DFT results

1. amorphous HfO2 with 6.7 OH per nm², (cyclopentadienyl)tris(dimethylamido)hafnium adsorbed on a full inhibitor layer of HCOOH (bound by HCOOH + OH* → CHO2* + H2O; 6.7 per nm²), less one molecule per cell,, 1.19 nm² cell, gas at 10 Pa: transition-state theory on optB88-vdW//r2SCAN+rVV10 (remark: not checked against measurements; one patch of a glass that a learned potential made; with estimated vibrations) log10 θ_mol,eq (fractional, non-reactive) at 250 °C -4.1
2. amorphous Al2O3 with 7.2×10¹⁴ OH/cm², bis(tert-butylimido)bis(dimethylamido)molybdenum adsorbed on a full inhibitor layer of (dimethylamino)trimethylsilane (bound by SiMe3(NMe2) + H* → SiC3H9* + C2H7N; 2.7 per nm²), 1.11 nm² cell, gas at 10 Pa: transition-state theory on optB88-vdW//r2SCAN+rVV10 (remark: not checked against measurements; crowded by its periodic images; one patch of a glass that a learned potential made; the slab has a lower form; with estimated vibrations) log10 θ_mol,eq (fractional, non-reactive) at 250 °C -4.3
3. amorphous SiO2 with 4.1×10¹⁴ OH/cm², MoCl5 adsorbed on a full inhibitor layer of tris(dimethylamino)(methyl)silane (bound by SiMe(NMe2)3 + H* → SiC5H15N2* + C2H7N; 1.4 per nm²), 1.45 nm² cell, gas at 10 Pa: transition-state theory on r2SCAN+rVV10 (remark: not checked against measurements; one patch of a glass that a learned potential made; the adsorbed precursor is ionized, so this holds only at about one per cell; the slab has a lower form; with estimated vibrations) log10 θ_mol,eq (fractional, non-reactive) at 400 °C -7.1
4. clean (110) facet of Mo, tricarbonyl(trimethylenemethane)ruthenium adsorbed on a full inhibitor layer of acetylacetone (enol) (bound by Hacac → C5H7O2* + ½ H2; 3.3 per nm²), less one molecule per cell,, 1.54 nm² cell, gas at 10 Pa: transition-state theory on optB88-vdW//r2SCAN+rVV10 (remark: not checked against measurements; it binds more strongly between the inhibitors; rates may be too high at low temperature; with estimated vibrations) log10 θ_mol,eq (fractional, non-reactive) at 250 °C -7.2
5. Cu2O(100) with a bridging OH density of 5.6 nm⁻², as a model of the native oxide on Cu, MoCl5 adsorbed, 1.43 nm² cell, gas at 10 Pa: transition-state theory on rev-vdW-DF2//r2SCAN+rVV10 (remark: not checked against measurements; an electron probably moves on adsorption; includes a rearrangement of the surface) log10 θ_mol,eq (fractional, non-reactive) at 250 °C 0.0
6. bare Ru(0001), HfCl4 adsorbed on a full inhibitor layer of methanesulfonic acid (bound by MeSO3H → CH3SO3* + ½ H2; 5.7 per nm²), less one molecule per cell,, 1.57 nm² cell, gas at 10 Pa: transition-state theory on optB88-vdW//r2SCAN+rVV10 (remark: not checked against measurements; a better pose may have been missed; the inhibitors move aside, over an unknown barrier; with estimated vibrations) log10 θ_mol,eq (fractional, non-reactive) at 250 °C 0.0
7. clean (111) facet of Cu, tetrakis(dimethylamido)hafnium adsorbed on a full inhibitor layer of butanethiol (bound by BuSH → C4H9S* + ½ H2; 6.1 per nm²), 1.48 nm² cell, gas at 10 Pa: transition-state theory on rev-vdW-DF2//r2SCAN+rVV10 (remark: not checked against measurements; with estimated vibrations) log10 θ_mol,eq (fractional, non-reactive) at 250 °C -11.8
8. NH2/NH-terminated amorphous Si3N4 (4.3 NH2/nm², 4.3 NH/nm²), Mo(C6H6)2 adsorbed, 1.16 nm² cell, gas at 10 Pa: transition-state theory on optB88-vdW//r2SCAN+rVV10 (remark: not checked against measurements; a structure isn't fully relaxed; one patch of a glass that a learned potential made; the slab has a lower form) log10 θ_mol,eq (fractional, non-reactive) at 250 °C -4.8
9. clean (110) facet of W, iodoethane adsorbed, 1.13 nm² cell, gas at 10 Pa: transition-state theory on optB88-vdW//r2SCAN+rVV10 (remark: not checked against measurements) log10 θ_mol,eq (fractional, non-reactive) at 250 °C -0.5
10. bare (100) face of TiN, bis(ethylcyclopentadienyl)ruthenium adsorbed on a full inhibitor layer of butyltrihydroxysilane (bound by Si(nBu)(OH)3 → SiC4H11O3* + ½ H2; 5.6 per nm²), less one molecule per cell,, 1.78 nm² cell, gas at 10 Pa: transition-state theory on rev-vdW-DF2//r2SCAN+rVV10 (remark: not checked against measurements; with estimated vibrations) log10 θ_mol,eq (fractional, non-reactive) at 250 °C -9.5
11. amorphous Ta2O5 with 4.7 OH per nm², carrying the product of O-H* + Ru(dmbd)(CO)3 → O-Ru(CO)3(dmbd·H)*, H2 adsorbed, 1.27 nm² cell, gas at 10 Pa: transition-state theory on r2SCAN+rVV10 (remark: not checked against measurements; one patch of a glass that a learned potential made; the precursor's own reaction is doubtful; the slab has a lower form) log10 θ_mol,eq (fractional, non-reactive) at 250 °C -7.2